First-principles data

FrCdP (P4/nmm, No. 129) by PET-MAD-S 1.6+D3(BJ) (machine-learned potential) → elastic stiffness constant C44 15.89 GPa, Poisson's ratio from the Hill-averaged bulk and shear moduli 0.282, isotropic aggregate VP 2.863 km/s, transverse elastic wave velocity in the polycrystal 1.577 km/s, θD from elastic constants 166.8 K
Ti2TaNi (P4/mmm, No. 123) by MACE-MPA-0 (machine-learned potential) (remark: doubtful: it relaxed to a cell whose proportions differ from the given one's by over 8%) → elastic stiffness constant C44 62.75 GPa, Poisson's ratio from the Hill-averaged bulk and shear moduli 0.390, isotropic aggregate VP 4.742 km/s, transverse elastic wave velocity in the polycrystal 2.017 km/s, θD from elastic constants 272.0 K
zinc germanium diphosphide (ZnGeP2) (C2, No. 5) by MACE-MPA-0 (machine-learned potential) → elastic stiffness constant C44 44.43 GPa, Poisson's ratio from the Hill-averaged bulk and shear moduli 0.303, isotropic aggregate VP 5.299 km/s, transverse elastic wave velocity in the polycrystal 2.818 km/s, θD from elastic constants 341.9 K; vs measured: ZnGeP2 (tetragonal, I-42d): Debye temperature = 428 K (single crystal)
YRh2Zn4 (P42/mnm) by PET-OMat-S (machine-learned potential) → elastic stiffness constant C44 18.71 GPa, Poisson's ratio from the Hill-averaged bulk and shear moduli 0.412, isotropic aggregate VP 4.092 km/s, transverse elastic wave velocity in the polycrystal 1.583 km/s, θD from elastic constants 208.7 K
YPdNiIn (F-43m, No. 216) by GGA-PBEsol → elastic stiffness constant C44 41.53 GPa, Poisson's ratio from the Hill-averaged bulk and shear moduli 0.360, isotropic aggregate VP 4.377 km/s, transverse elastic wave velocity in the polycrystal 2.050 km/s, θD from elastic constants 263.7 K
Mg4MnPd5 (P4/mmm, No. 123) by SevenNet-l3i5 (machine-learned potential) (remark: not the ground state) → elastic stiffness constant C44 40.74 GPa, Poisson's ratio from the Hill-averaged bulk and shear moduli 0.391, isotropic aggregate VP 4.705 km/s, transverse elastic wave velocity in the polycrystal 1.992 km/s, θD from elastic constants 266.2 K
SrMoF6 (I4/m, No. 87) by SevenNet-0 (machine-learned potential) → elastic stiffness constant C44 4.13 GPa, Poisson's ratio from the Hill-averaged bulk and shear moduli 0.281
Hf6TiN7 (R-3m, No. 166) by PET-MAD-S 1.6 (machine-learned potential) → elastic stiffness constant C44 180.3 GPa, Poisson's ratio from the Hill-averaged bulk and shear moduli 0.257